Calculated properties

thermal ALD of Cu on Cu(111) from CpCu(P(CH₃)₃), then O₂, doses: 10 Pa for 2 s then 100 Pa for 10 s, with 5 s purges by a mean-field microkinetic model on rev-vdW-DF2 (worse than guessing on published processes) (remark: this model missed its lab check; the growth of metal is probably false, as such processes give oxides; the precursor already loosens a ligand as it lands; the model has no sink for the precursor's carbon, so any that stays limits growth; saturation is unsure, as dense layers rebuild the surface; self-limited growth) -> net Cu atom uptake per ALD cycle at 200 °C 4.3 atoms/nm², net Cu atom uptake per ALD cycle at 300 °C 4.9 atoms/nm², net Cu atom uptake per ALD cycle at 400 °C 5.3 atoms/nm²